DFT results

DD-PBE0 on HSE06 geometries run on C-type yttrium oxide, Si_Y, charge +2, spin 1/2, on the Y site with 6 O at a mean 2.28 Å, about C1 symmetry, nucleus: Y with 6 O at 2.21 to 2.53 Å, 2.34 Å from the atom with the most spin (remark: the isotropic part lacks core polarization) finished: A_iso(⁸⁹Y) = 5.48 MHz, A_dip(⁸⁹Y) (A∥ = A_iso + 2A_dip) = 0.15 MHz